At the HSE06-D3(BJ)//r2SCAN+rVV10 with a CCSD(T) cluster correction level, the reaction O-H* + O-InEt2* → (O)2InEt* + C2H6 (later ligand exchange; following O-H* + InEt3 → O-InEt2* + C2H6; the grafted In is bonded to one O and one OH of the surface) on amorphous SiO2 with 4.1 OH per nm² (1.45 nm² cell) (remark: r2SCAN+rVV10 missed its lab check on barriers; one patch of a glass that a learned potential made) shows a barrier height ΔE‡ of 1.41 eV and a reverse barrier height measured from the adsorbed product state of 1.66 eV.